Calculated properties

| Crystal | System | Theory | Remark | Result |
|---|---|---|---|---|
| wurtzite-phase ZnO in which sulfur occupies 2.08% of the anion positions | Zn48O47S cell relaxed to zero stress, spatially uniform P reversal passing through the layered hexagonal configuration | GGA-PBEsol | not checked against measurements | switching barrier 128.0 meV per formula unit; energy of the reversed state relative to the start, with the dopants left in place 0.0 meV per formula unit; spontaneous polarization (half the charge switched along c) 85.1 μC/cm² |
| vacancy-compensated Be-doped Pca2₁ Hf0.5Zr0.5O2, Be on 3.12% of cation sites and vacancies on 1.56% of O sites | uniform switching with polar-spacer interchange, (001) film, ε_biax = +2%, one quasirandom Zr16Hf15BeO63 cell | LDA | not checked against measurements | switching barrier 30.9 meV per formula unit; energy of the reversed state relative to the start, with the dopants left in place -2.8 meV per formula unit; spontaneous polarization (half the charge switched along c) 44.8 μC/cm² |
| wurtzite-structure ZnO with 25% of its cation sites occupied by Ca | uniform switching path through layered-hexagonal, (0001) film, ε_biax = -1%, one quasirandom Zn36Ca12O48 cell | LDA | not checked against measurements | switching barrier 197.8 meV per formula unit; energy of the reversed state relative to the start, with the dopants left in place 5.5 meV per formula unit; spontaneous polarization (half the charge switched along c) 78.8 μC/cm² |
| polar orthorhombic Hf0.5Zr0.5O2 (space group Pca2_1) with 6.25% of the cations replaced by Ba and 12.5% by Ta | zero stress, single Hf13Zr13Ta4Ba2O64 SQS cell, homogeneous polarization switching with polar and spacer layers interchanged | GGA-PBEsol | not checked against measurements; another path to the same state is lower | switching barrier 62.0 meV per formula unit |
| wurtzite AlN with Zn on 8.33% of the cation sites and Ti on 8.33% of the cation sites | (0001) film at -2% biaxial strain, one quasi-random Al40Zn4Ti4N48 cell, lowest unconstrained path found for polarization reversal in 48 formula units | r2SCAN+rVV10 | not checked against measurements | switching barrier 89.7 meV per formula unit |
| Pca2₁ Hf0.75Zr0.25O2 with 3.12% Si on the cation sites | σ = 0, Hf23Zr8SiO64 SQS (one configuration), lowest path found for P reversal of 32 f.u., no constraint on the path | r²SCAN | not checked against measurements | switching barrier 18.8 meV per formula unit |
| wurtzite AlN co-doped with Ga (16.7% of cation sites) and Lu (16.7% of cation sites) | σ = 0, Al32Ga8Lu8N48 SQS (one configuration), lowest path found for P reversal of 48 f.u., no constraint on the path | GGA-PBEsol | not checked against measurements | switching barrier 72.9 meV per formula unit |
| Zn0.67Mg0.33O (wurtzite), Si content 4.17% of cation sites, compensating cation vacancies 4.17% of cation sites | σ = 0, Zn28Mg16Si2O48 SQS (one configuration), lowest path found for P reversal of 48 f.u., no constraint on the path | r2SCAN+rVV10 | not checked against measurements | switching barrier 22.2 meV per formula unit |
| ZnO (wurtzite), Ti content 4.17% of cation sites, compensating cation vacancies 4.17% of cation sites | fully relaxed, one Zn44Ti2O48 SQS, uniform switching through the layered hexagonal (P6_3/mmc) structure | LDA | not checked against measurements | switching barrier 81.5 meV per formula unit; energy of the reversed state relative to the start, with the dopants left in place 0.0 meV per formula unit; spontaneous polarization (half the charge switched along c) 86.9 μC/cm² |
| vacancy-compensated Al-doped Pca2₁ HfO2, Al on 12.5% of cation sites and vacancies on 3.12% of O sites | (001) film, ε_xx = ε_yy = -2%, single SQS cell (Hf28Al4O62), lowest unconstrained switching pathway found, 32 f.u. switched | HSE06 on r2SCAN+rVV10 geometries | not checked against measurements; a more distorted form of the stress-free polar phase is lower | switching barrier 1.8 meV per formula unit |
| polar orthorhombic (Pca21) HfO2 with Ba on 6.25% of the cation sites and Ta on 12.5% of the cation sites | stress-free, one quasi-random Hf26Ta4Ba2O64 cell, uniform polarization reversal with oxygen crossing the cation planes, through Pbcm | HSE06 on r2SCAN+rVV10 geometries | not checked against measurements | switching barrier 120.4 meV per formula unit |
| Pca2₁ HfO2 with 6.25% Sn on the cation sites | uniform switching with polar-spacer interchange, (001) film, ε_biax = 0%, one quasirandom Hf30Sn2O64 cell | r²SCAN | not checked against measurements | switching barrier 80.1 meV per formula unit; energy of the reversed state relative to the start, with the dopants left in place 0.0 meV per formula unit; spontaneous polarization (half the charge switched along c) 50.0 μC/cm² |